hydroxylated wurtzite ZnO(0001), with 5.6 bridging OH per nm², surface Zn atom (bonded to 3 O, and to O of the adsorbate; 1.4 Å below the adsorbate-free surface's top heavy atom; one of 2 alike) beside the adsorbed product of the step OH* + HCOOH → O2CH* + H2O, coverage 0.92 per nm² by PBEsol ΔSCF on r2SCAN+rVV10 geometries (remark: the slab has an unscreened polarization field; the slab's own field lowers the top's lines by roughly 0.2 eV against the substrate's; its calibration, in a metal, may not carry over; the product may have lower forms) → core-level Zn 2p3/2 binding energy (from the vacuum level of the adsorbate-free surface, calibrated to one measured line) 1024.26 eV